Computed values

r²SCAN+U gives SrCoIrO6 [#149] a phonon band centre of 367 cm⁻¹, a Debye temperature from the mean phonon frequency of 704 K, a largest phonon band gap of 57 cm⁻¹, a zero-point energy of 68.2 meV/atom and a constant-volume specific heat (Cv, 298 K) of 0.388 J g⁻¹ K⁻¹.
r²SCAN+U gives MgNi2O4 [#88] a magnesium phonon band centre of 344 cm⁻¹, a nickel phonon band centre of 309 cm⁻¹ and an oxygen phonon band centre of 468 cm⁻¹.
r2SCAN predicts that GeSi2S6 [C2/c] has a germanium phonon band centre of 203 cm⁻¹, a silicon phonon band centre of 384 cm⁻¹ and a sulfur phonon band centre of 252 cm⁻¹.
r2SCAN gives Sc3PdAu2In3 [#189] a scandium phonon band centre of 176 cm⁻¹, a palladium phonon band centre of 132 cm⁻¹, a gold phonon band centre of 84 cm⁻¹ and an indium phonon band centre of 124 cm⁻¹.
r2SCAN gives alpha-TaO(PO4) a tantalum phonon band centre of 190 cm⁻¹, a phosphorus phonon band centre of 661 cm⁻¹ and an oxygen phonon band centre of 517 cm⁻¹.
r2SCAN predicts that Ti4CN3 [#221] has a titanium phonon band centre of 268 cm⁻¹, a carbon phonon band centre of 615 cm⁻¹ and a nitrogen phonon band centre of 529 cm⁻¹.
r2SCAN gives HfTi2Pt4Sb4 [#121] a hafnium phonon band centre of 141 cm⁻¹, a titanium phonon band centre of 235 cm⁻¹, a platinum phonon band centre of 119 cm⁻¹ and an antimony phonon band centre of 148 cm⁻¹.
r²SCAN+rVV10 gives CuCdAlTe3 [#8] a copper phonon band centre of 123 cm⁻¹, a cadmium phonon band centre of 97 cm⁻¹, an aluminum phonon band centre of 275 cm⁻¹ and a tellurium phonon band centre of 113 cm⁻¹.
r2SCAN predicts that Sr2NF [R-3m] has a strontium phonon band centre of 136 cm⁻¹, a nitrogen phonon band centre of 347 cm⁻¹ and a fluorine phonon band centre of 163 cm⁻¹.
r²SCAN+rVV10 gives Bi2Sn4Se7 [C2/m] a bismuth phonon band centre of 65 cm⁻¹, a tin phonon band centre of 81 cm⁻¹ and a selenium phonon band centre of 104 cm⁻¹.
r2SCAN predicts that Na2PtSe2 [#36] has a sodium phonon band centre of 139 cm⁻¹, a platinum phonon band centre of 115 cm⁻¹ and a selenium phonon band centre of 150 cm⁻¹.
r2SCAN gives AgCrTiS4 [#24] a silver phonon band centre of 95 cm⁻¹, a chromium phonon band centre of 214 cm⁻¹, a titanium phonon band centre of 177 cm⁻¹ and a sulfur phonon band centre of 258 cm⁻¹.
r²SCAN+U gives BiMn2O2(PO4) [#62] a bismuth phonon band centre of 112 cm⁻¹, a manganese phonon band centre of 194 cm⁻¹, a phosphorus phonon band centre of 631 cm⁻¹ and an oxygen phonon band centre of 454 cm⁻¹.
r2SCAN predicts that Na6O(SO4)2 [#225] has a sodium phonon band centre of 197 cm⁻¹, a sulfur phonon band centre of 682 cm⁻¹ and an oxygen phonon band centre of 481 cm⁻¹.
r²SCAN+rVV10 predicts that ordered Hf0.5Zr0.5Se0.5S2.5 [#6] has a hafnium phonon band centre of 129 cm⁻¹, a zirconium phonon band centre of 192 cm⁻¹, a selenium phonon band centre of 146 cm⁻¹ and a sulfur phonon band centre of 261 cm⁻¹.
r2SCAN gives K3Cu2O4 [Cmcm] a potassium phonon band centre of 140 cm⁻¹, a copper phonon band centre of 245 cm⁻¹ and an oxygen phonon band centre of 387 cm⁻¹.
r2SCAN gives BaSrSn [#62] a barium phonon band centre of 76 cm⁻¹, a strontium phonon band centre of 79 cm⁻¹ and a tin phonon band centre of 84 cm⁻¹.
r2SCAN predicts that rhombohedral LaCuO3 has a lanthanum phonon band centre of 125 cm⁻¹, a copper phonon band centre of 275 cm⁻¹ and an oxygen phonon band centre of 369 cm⁻¹.
r²SCAN+rVV10 predicts that K2VAs2 [#72] has a phonon band centre of 146 cm⁻¹, a Debye temperature from the mean phonon frequency of 281 K, a largest phonon band gap of 12 cm⁻¹, a zero-point energy of 27.2 meV/atom and a constant-volume specific heat (Cv, 298 K) of 0.424 J g⁻¹ K⁻¹.
r²SCAN+rVV10 predicts that Ba3YScS6 [#167] has a barium phonon band centre of 89 cm⁻¹, an yttrium phonon band centre of 152 cm⁻¹, a scandium phonon band centre of 224 cm⁻¹ and a sulfur phonon band centre of 213 cm⁻¹.
r2SCAN predicts that SrPdIn4 [#63] has a strontium phonon band centre of 107 cm⁻¹, a palladium phonon band centre of 118 cm⁻¹ and an indium phonon band centre of 93 cm⁻¹.
r²SCAN+rVV10 predicts that CaYCuTe3 [#11] has a calcium phonon band centre of 147 cm⁻¹, an yttrium phonon band centre of 135 cm⁻¹, a copper phonon band centre of 101 cm⁻¹ and a tellurium phonon band centre of 103 cm⁻¹.
r2SCAN gives CaSc2O4 [Cmcm] a calcium phonon band centre of 228 cm⁻¹, a scandium phonon band centre of 288 cm⁻¹ and an oxygen phonon band centre of 412 cm⁻¹.
r²SCAN+U gives AgCoRhF6 [P312] a silver phonon band centre of 89 cm⁻¹, a cobalt phonon band centre of 209 cm⁻¹, a rhodium phonon band centre of 250 cm⁻¹ and a fluorine phonon band centre of 308 cm⁻¹.